Mn₃Co₄Al [I4/mmm], Zn replacing Al, substituted fraction x = 1/4 by MACE-MPA-0 (machine-learned potential) => substitution energy 1.31 eV
Sn₄SeS₄ [I4/m] by MS-B86bl (remark: doubtful: it includes the strain energy of another functional's geometry) => energy of mixing from Sn4S5 and Sn4Se5 in the I4/m structure -3.106 meV/atom